DFT results

## SrIn2As2 (strontium indium arsenide) (R-3m)
DFT (r2SCAN) results
density: 5.43 g/cm³
energy above competing phases: -60 meV/atom
cohesive energy: 3.27 eV/atom
states at Fermi level: 0.00 per eV per atom

## YSe5 (yttrium selenide) (Cmcm), (0 1 0)-oriented surface
r2SCAN+D4 results
surface energy: 0.15 J/m2

## Sn3WO6 (tin tungsten oxide) (R-3)
DFT (r2SCAN) results
volume: 14.8 Å³/atom

## MgHg2CdTe4 (magnesium mercury cadmium telluride) (I-42m)
r2SCAN+rVV10 with independent particles and G0W0's gap, where absorption reaches 1 per μm results
photon energy at which absorption reaches 1 per μm: 1.32 eV